Ni2Cu3 in Immm, No. 71, (001) facet, 12.4 Å film / MACE-MPA-0 (machine-learned potential) / surface formation energy 1.64 J/m^2
ZrTiGe2Si2 in C2, (100) surface, 8.7 Å film / PET-MAD-S 1.6 (machine-learned potential) / surface formation energy 1.42 J/m^2